Task: estimate the transition-state theory on optB88-vdW//r2SCAN+rVV10 result for HfCl4 adsorbed on a full inhibitor layer of (dimethylamino)dimethyl(3,3,3-trifluoropropyl)silane (bound by SiMe2(C2H4CF3)(NMe2) → SiC7H15NF3* + ½ H2; 1.9 per nm²), less one molecule per cell, on clean Ru(0001) (in-plane cell area 1.57 nm²) (remark: not checked against measurements; with estimated vibrations).
Answer: Arrhenius desorption activation energy of the intact molecule at 250 °C 2.68 eV, base-10 logarithm of the rate constant for desorption of the intact molecule in s⁻¹ at 150 °C -14.3, base-10 logarithm of the rate constant for desorption of the intact molecule in s⁻¹ at 250 °C -8.2 and base-10 logarithm of the rate constant for desorption of the intact molecule in s⁻¹ at 350 °C -4.1

Task: estimate the transition-state theory on ωB97M-V//r2SCAN+rVV10 result for tris(cyclopentadienyl)lanthanum adsorbed on a full inhibitor layer of (dimethylamino)trimethylsilane (bound by SiMe3(NMe2) + H* → SiC3H9* + C2H7N; 2.5 per nm²), less one molecule per cell, on amorphous HfO2 with 6.7 OH per 100 Å² of surface (in-plane cell area 1.19 nm²) (remark: not checked against measurements; one patch of a glass that a learned potential made; with estimated vibrations).
Answer: Arrhenius desorption activation energy of the intact molecule at 250 °C 1.45 eV, base-10 logarithm of the rate constant for desorption of the intact molecule in s⁻¹ at 150 °C 2.1, base-10 logarithm of the rate constant for desorption of the intact molecule in s⁻¹ at 250 °C 5.4 and base-10 logarithm of the rate constant for desorption of the intact molecule in s⁻¹ at 350 °C 7.7

Task: estimate the transition-state theory on ωB97M-V//r2SCAN+rVV10 result for H2O adsorbed on a full inhibitor layer of butylphosphonic acid (bound by BuPO3H2 + OH* → PC4H10O3* + H2O; 3.4 per nm²) on native oxide of molybdenum, modeled as amorphous MoO3 with 4.1 OH per nm² (in-plane cell area 1.46 nm²) (remark: r2SCAN+rVV10 missed its lab check on layers' densities and losses; one patch of a glass that a learned potential made).
Answer: Arrhenius desorption activation energy of the intact molecule at 250 °C 0.34 eV, base-10 logarithm of the rate constant for desorption of the intact molecule in s⁻¹ at 150 °C 11.3, base-10 logarithm of the rate constant for desorption of the intact molecule in s⁻¹ at 250 °C 12.1, base-10 logarithm of the rate constant for desorption of the intact molecule in s⁻¹ at 350 °C 12.6 and base-10 logarithm of the rate constant for desorption of the intact molecule in s⁻¹ at 450 °C 13.0

Q: What does transition-state theory on ωB97M-V//r2SCAN+rVV10 give for bis(ethylcyclopentadienyl)ruthenium adsorbed on a full inhibitor layer of (dimethylamino)dimethyl(3,3,3-trifluoropropyl)silane (bound by SiMe2(C2H4CF3)(NMe2) + H* → SiC5H10F3* + C2H7N; 2.1 per nm²), less one molecule per cell, on amorphous SiO2 with 4.1 OH per 100 Å² of surface (in-plane cell area 1.45 nm²) (remark: not checked against measurements; one patch of a glass that a learned potential made; the slab has a lower form; with estimated vibrations)?
A: The Arrhenius desorption activation energy of the intact molecule at 250 °C is 1.17 eV, the base-10 logarithm of the rate constant for desorption of the intact molecule in s⁻¹ at 150 °C is 4.3, the base-10 logarithm of the rate constant for desorption of the intact molecule in s⁻¹ at 250 °C is 7.0 and the base-10 logarithm of the rate constant for desorption of the intact molecule in s⁻¹ at 350 °C is 8.8.

Task: estimate the transition-state theory on optB88-vdW//r2SCAN+rVV10 result for (cyclopentadienyl)tris(dimethylamido)hafnium adsorbed on a full inhibitor layer of (dimethylamino)dimethyl(octyl)silane (bound by SiMe2(nOct)(NMe2) → SiC12H28N* + ½ H2; 1.3 per nm²) on clean Cu(111) (in-plane cell area 1.48 nm²) (remark: not checked against measurements; with estimated vibrations).
Answer: Arrhenius desorption activation energy of the intact molecule at 250 °C 0.89 eV, base-10 logarithm of the rate constant for desorption of the intact molecule in s⁻¹ at 150 °C 8.5, base-10 logarithm of the rate constant for desorption of the intact molecule in s⁻¹ at 250 °C 10.6 and base-10 logarithm of the rate constant for desorption of the intact molecule in s⁻¹ at 350 °C 11.9

Q: What does transition-state theory on optB88-vdW//r2SCAN+rVV10 give for MoCl5 adsorbed on a full inhibitor layer of benzoic acid (bound by PhCOOH → C7H5O2* + ½ H2; 2.0 per nm²) on clean W(110) (in-plane cell area 1.48 nm²) (remark: not checked against measurements; the inhibitors move aside, over an unknown barrier; with estimated vibrations)?
A: The Arrhenius desorption activation energy of the intact molecule at 400 °C is 1.49 eV, the base-10 logarithm of the rate constant for desorption of the intact molecule in s⁻¹ at 250 °C is 3.3, the base-10 logarithm of the rate constant for desorption of the intact molecule in s⁻¹ at 400 °C is 6.6 and the base-10 logarithm of the rate constant for desorption of the intact molecule in s⁻¹ at 550 °C is 8.6.

Q: What does transition-state theory on r2SCAN+rVV10 give for H2O adsorbed on a full inhibitor layer of acetic acid (bound by AcOH → C2H3O2* + H*; 3.2 per nm²) on bare C54 TiSi2(001) surface (in-plane cell area 1.57 nm²) (remark: this method missed its lab check on layers' densities and losses; includes a rearrangement of the surface; the slab has a lower form)?
A: The Arrhenius desorption activation energy of the intact molecule at 250 °C is 0.75 eV, the log10(A_des / s⁻¹) for molecular desorption at 250 °C is 16.4, the base-10 logarithm of the rate constant for desorption of the intact molecule in s⁻¹ at 150 °C is 7.4, the base-10 logarithm of the rate constant for desorption of the intact molecule in s⁻¹ at 250 °C is 9.1, the base-10 logarithm of the rate constant for desorption of the intact molecule in s⁻¹ at 350 °C is 10.3 and the base-10 logarithm of the rate constant for desorption of the intact molecule in s⁻¹ at 450 °C is 11.1.

Task: estimate the transition-state theory on r2SCAN+rVV10 result for MoCl5 adsorbed on a full inhibitor layer of methanesulfonic acid (bound by MeSO3H → CH3SO3* + ½ H2; 5.6 per nm²), less one molecule per cell, on pristine TiN(100) (in-plane cell area 1.78 nm²) (remark: not checked against measurements; each molecule is taken to wait as the bound ion; the adsorbed precursor is ionized, so this holds only at about one per cell; with estimated vibrations).
Answer: Arrhenius desorption activation energy of the intact molecule at 400 °C 1.47 eV, log10(A_des / s⁻¹) for molecular desorption at 400 °C 16.8, base-10 logarithm of the rate constant for desorption of the intact molecule in s⁻¹ at 250 °C 2.7, base-10 logarithm of the rate constant for desorption of the intact molecule in s⁻¹ at 400 °C 5.9 and base-10 logarithm of the rate constant for desorption of the intact molecule in s⁻¹ at 550 °C 7.8

Task: estimate the transition-state theory on rev-vdW-DF2//r2SCAN+rVV10 result for tricarbonyl(1,3-cyclohexadiene)ruthenium adsorbed on amorphous WO3 with 4.1 OH per nm² (a model of tungsten's native oxide) (1.46 nm² cell) (remark: not checked against measurements; one patch of a glass that a learned potential made).
Answer: Arrhenius desorption activation energy of the intact molecule at 250 °C 0.51 eV, base-10 logarithm of the rate constant for desorption of the intact molecule in s⁻¹ at 150 °C 11.7 and base-10 logarithm of the rate constant for desorption of the intact molecule in s⁻¹ at 250 °C 12.9

Q: What does transition-state theory on optB88-vdW//r2SCAN+rVV10 give for H2 adsorbed on hydroxylated monoclinic ZrO2(-111), with 4.5 bridging OH per nm², carrying the product of O-H* + RuCpEt(CO)2 → O-RuEt(CO)2* + CpH (in-plane cell area 1.33 nm²) (remark: not checked against measurements; the reference surface relaxed to a lower form)?
A: The Arrhenius desorption activation energy of the intact molecule at 250 °C is 0.01 eV, the base-10 logarithm of the rate constant for desorption of the intact molecule in s⁻¹ at 150 °C is 12.4, the base-10 logarithm of the rate constant for desorption of the intact molecule in s⁻¹ at 250 °C is 12.5, the base-10 logarithm of the rate constant for desorption of the intact molecule in s⁻¹ at 350 °C is 12.5 and the base-10 logarithm of the rate constant for desorption of the intact molecule in s⁻¹ at 450 °C is 12.4.